Calculated properties

thermally driven ALD of Ir on Ir(100) with iridium 2,4-pentanedionate, Ir(C5H7O2)3, followed by NH₃, doses: 10 Pa for 2 s then 100 Pa for 10 s, with 5 s purges, acac: acetylacetonate
functional: a mean-field microkinetic model on r²SCAN+rVV10//rev-vdW-DF2 (worse than guessing on published processes)
remark: this model missed its lab check; the model has no sink for the precursor's carbon, so any that stays limits growth; saturation is unsure, as dense layers rebuild the surface; no growth of Ir; that may be false, as this functional puts deposition too far uphill
net growth per cycle (GPC) of Ir at 400 °C: 0.12 atoms/nm²